{"formula": "Ca2LaSbO6", "sg": "Pc", "xc": "r²SCAN", "hole effective mass along the b axis [m0]": 3.6, "hole effective mass at 14° from [10−1] [m0]": 3.8, "hole effective mass at 22° from [101] [m0]": 9.1}
{"formula": "CsAsSe2", "sg": "Pbca", "xc": "r2SCAN+rVV10", "hole effective mass along the b axis [m0]": 0.63, "hole effective mass along [100] [m0]": 1.1, "hole effective mass along c [m0]": 1.9}
{"formula": "Sc6IrO12", "sg": "R-3", "xc": "r²SCAN", "hole effective mass m_h* in the (001) plane [m0]": 3.7, "hole effective mass along c [m0]": 5.1}
{"formula": "CuMgP4O12", "sg": "C2/c", "xc": "r²SCAN", "hole effective mass at 4° from the c axis [m0]": 5.6, "hole effective mass along the b axis [m0]": 8.1, "hole effective mass at 4° from the a* axis [m0]": 47}